DFT results

Crystal	Space group	System	Method	Remark	Result
ordered Ti2Al0.5Ga0.5O	P-3m1	m/n superlattice, m = 2, n = 2	r²SCAN+D3(BJ)	-	near-Fermi-level density of states (DOS, window half-width ≈ 0.4 eV) 0.581 states/eV per atom
scandium rhodium nickel boride (ScRh2NiB)	P4/mmm	-	SevenNet-0 (machine-learned potential)	-	formation enthalpy -0.7 eV per atom
ordered Ta0.25Nb0.75Ni	I4mm	-	DFT-HSE06	-	computed bandgap 0.0 eV
ordered TiMg0.5Zn0.5Ga	P-6m2	m/n superlattice, m = 1, n = 1	WC	-	computed bandgap 0.0 eV
lanthanum gadolinium tantalum oxide (LaGdTa2O8)	P2	m/n superlattice, m = 1, n = 1	MACE-MPA-0 (machine-learned potential)	-	Debye temperature from elastic constants 376.5 K
VWB2	Imm2	-	DFT-r2SCAN	-	volume per atom 11 Å³/atom
K6OS2	P-3m1	-	CAM-B3LYP	-	computed bandgap 5.9 eV
lanthanum nickel platinum germanide (La2NiPtGe4)	Amm2	m/n superlattice, m = 1, n = 1	DFT-r2SCAN	-	formation enthalpy -0.9 eV per atom
Heusler NbCo2Al	-	-	RPA@PBEsol	doubtful: it includes the strain energy of another functional's geometry	formation enthalpy -0.4 eV per atom
ordered Mg0.5Zn0.5S0.5Se0.25Te0.25	Pmm2	m/n superlattice, m = 1, n = 1	PET-OMat-S (machine-learned potential)	-	bulk modulus B_0 51 GPa
TiNiGeSi	Pm	-	DFT-PBEsol	-	mean bond length at the Ni site for 6-fold coordination 2.403 Å
Ti4CrWAl2Ga2	Pm	m/n superlattice, m = 4, n = 4	PET-OMat-S (machine-learned potential)	-	formation enthalpy -0.2 eV per atom